Computed values

Within HSE12s, C3 Hf1 Mo1 Ti1 (Imm2) is found to have a mean atomic volume of 10.7 Å³/atom.